* (102)-oriented Ca2CuAlO3S surface (No. 129): r2SCAN valence band maximum below the vacuum level 3.2 eV
* (102)-oriented MgGa2SnAs4 surface (No. 121): r²SCAN+rVV10 valence band maximum below the vacuum level 5.2 eV
* (011)-oriented Ba6Ti3Te2O18 surface (No. 71): r2SCAN valence band maximum below the vacuum level 6.0 eV
* (10-1)-oriented NaSr3Hf2Ta3N10 surface (No. 5): r2SCAN valence band maximum below the vacuum level 3.4 eV
* ZnSeO4 (I-4), (100) surface: r2SCAN valence band maximum below the vacuum level 8.9 eV
* ScAl3N4 (Cm), (010) surface: r²SCAN+rVV10 valence band maximum below the vacuum level 5.0 eV
* Hg2CdTe2S (Cmc21), (100) surface: r²SCAN+rVV10 valence band maximum below the vacuum level 5.5 eV
* (201)-oriented CuNi4O5 surface (No. 12): r²SCAN+U valence band maximum below the vacuum level 4.9 eV